Calculated properties

| Formula | Symmetry | Case | Functional | Remark | Result |
|---|---|---|---|---|---|
| Sn2TiSe6 | C2/m, No. 12 | - | PBE+D3(BJ) | - | a 13.41 Å; unit-cell parameter b 3.733 Å; c lattice constant 8.764 Å; D_calc 5.855 g/cm^3; mean nearest-neighbour distance 2.638 Å; lattice parameter β (conventional cell) 101.0 deg |
| Cs2Te3 | Cc, No. 9 | neutral tellurium vacancy (7-fold site), Cs-rich limit, 30-atom supercell | DFT (r2SCAN) | doubtful: it includes the strain energy of another functional's geometry | ΔEf -0.8 eV |
| GeHfSiO6 | P2, No. 3 | - | SevenNet-l3i5 (machine-learned potential) | - | V/N 18 Å³/atom |
| Sn2CGe | R3m, No. 160 | - | DFT (LDA) | - | calculated E_gap 0.0 eV |